Computed values

When the (11$\bar{2}$0) surface plane of Sc$_3$Sb$_2$S (P$\bar{3}$m1) (5.9 Å thick film) is calculated with HISS, the calculated band gap is 0.00 eV. When BaCu (R-3m) is calculated with r2SCAN (remark: doubtful: the average over energy may be far from the value at the Fermi level itself, and can even change the other way), the average DOS within approximately ±0.4 eV of the Fermi level is 0.767 states/eV per atom. We ran r2SCAN+D3(BJ)-ATM+SOC on Ga substituting for Al in BaZn3Al4 (P4/mmm) (1 in 16) (remark: doubtful: it includes the strain energy of another functional's geometry) and found that its energy of substitution is -0.13 eV. We ran PBEsol on Sc2Rh3Ga (P-3m1) and found that its average volume per atom is 15.1 A^3/atom. When Mg$_8$Rh$_2$Au (C2/m) is calculated with BEEF-vdW (remark: doubtful: it includes the strain energy of another functional's geometry), the formation energy is -0.36 eV atom⁻¹. We ran MACE-MPA-0 (machine-learned potential) on NaTiIrSn (F$\bar{4}$3m) and found that its average volume per atom is 16.9 A^3/atom. We ran PET-MAD-S 1.6 (machine-learned potential) on the (11$\bar{2}$0) surface plane of CaPtGa (P$\bar{6}$m2) (4.3 Å thick film) and found that its specific surface energy is 1.03 J m⁻². When Sc$_2$V$_3$O$_8$ (C2/m) is calculated with r2SCAN, the cell length a is 10.59 Å, the lattice constant b is 5.739 Å, the lattice parameter c is 4.934 Å, the crystallographic density D$_x$ is 4.377 g cm⁻³, the mean distance to the closest neighbouring atom is 1.976 Å and the β (conventional cell) is 110.3 °. When the (010) surface plane of AgIn$_2$SbTe$_2$ (Cmc2$_1$) (11.8 Å thick film) is calculated with r2SCAN, the specific surface energy is 0.22 J m⁻². When the (001) surface plane of Pb$_3$SeTe$_2$ (Immm) (6.7 Å thick film) is calculated with LAK, the specific surface energy is 0.46 J m⁻². We ran HSE06 on Cu-site Zn (next to 4 Al and 10 Cu) in Ru$_2$Cu$_7$Al$_3$ (P3m1) (doped with 14.3% zinc) and found that its average DOS within approximately ±0.4 eV of the Fermi level is 0.353 states/eV per atom. When the (100) surface plane of Lu$_2$Au$_2$In (P4/mbm) (11.6 Å thick film) is calculated with PBEsol, the specific surface energy is 1.50 J m⁻².